ScAlB2N4 (P3m1), 1 + 1 superlattice by PBEsol -> calculated density 3.452 g/cm³, mean nearest-neighbor separation 1.668 Å, lattice parameter a 2.922 Å, unit cell dimension c 9.730 Å, avg. distance from Al to its 4 NNs 1.838 Å, avg. distance from Sc to its 4 NNs 1.998 Å
Al1 Ga1 N1 P1 (Pm), 1 + 1 superlattice by PBEsol (remark: doubtful: it includes the strain energy of another functional's geometry) -> formation enthalpy -0.47 eV/atom
Sn2Ge2SeSTe2 (Pm), 1 + 1 superlattice by r2SCAN (remark: doubtful: it includes the strain energy of another functional's geometry) -> formation enthalpy -0.17 eV/atom
Ge2 Hf1 Si2 V2 Zr1 (Pmm2), 1 + 1 superlattice by rVV10 (remark: doubtful: it includes the strain energy of another functional's geometry) -> formation enthalpy -0.19 eV/atom